MoCa3O6 (#148) was studied in DFT-r2SCAN, where its electronic contribution to the dielectric constant from r2SCAN equals 4.00. Within DFT-HSE06, Ta2AgTe4 (#12) (without spin polarization) is found to have an E_f of -0.41 eV/atom. a (110)-oriented Na2RbSbSe4 surface (#121) was studied in DFT-r2SCAN, where its surface energy σ equals 0.27 J m-2. SnPd5Sc (#123) was studied in DFT-r2SCAN, where its lowest antisite pair formation energy equals 1.66 eV. Within r2SCAN+rVV10, BiCaLi (#62) is found to have a K0 of 35 GPa. Within DFT-r2SCAN, a (001)-oriented CoGeTe surface (#61) (without spin polarization) is found to have a surface energy σ of 0.76 J m-2. Sn3KTe4 (#65) was studied in r2SCAN+rVV10, where its net magnetization equals 0.00 μB per atom. LaCa2Ge4 (#71) was studied in DFT-r2SCAN, where its average volume per atom equals 24.2 Å³ per atom.